Computed values

| Crystal | System | Functional | Lowest ω_opt(Γ) (< 0 if imaginary) [cm-1] |
|---|---|---|---|
| alpha-Sn | (110) in-plane biaxial strain of -1% | GFN1-xTB (tight binding) | 215.8 |